Simulation summary

| Crystal | Symmetry | Theory | Result |
|---|---|---|---|
| tetragonal intermetallic LaAu2Al2(103) surface | P4/nmm, tetragonal | r2SCAN | electron work function 3.8 eV |
| tetragonal intermetallic La2MgAl7(111) surface | P-4m2, tetragonal | r2SCAN | electron work function 3.8 eV |
| RhZn | Pm-3m | MS2 | calculated band-gap energy 0.0 eV |
| rhombohedral bismuth telluride (Bi3Te4) | R-3m, rhombohedral | r2SCAN+D4 | average volume per atom 35 Å3/atom |
| In2SbTe | P4/mmm | r2SCAN+rVV10 | elongation of the crystal's equilibrium form 1.02; flatness of the Wulff polyhedron 1; ⟨γ⟩_Wulff 0.449 J/m^2; E_f of a 5 nm nanoparticle -0.142 eV per atom; particle sphericity from the Wulff construction 0.87 |
| orthorhombic lanthanum iridium boride (LaIr2B2) | Fddd, orthorhombic | r2SCAN | calculated band-gap energy 0.0 eV |
| tetragonal Al2SiTe | I-42d, tetragonal | r2SCAN+rVV10 | bulk modulus B 60 GPa |
| Cr7IrN16 | Amm2 | r2SCAN | net magnetic moment μ 0.0 μB/atom |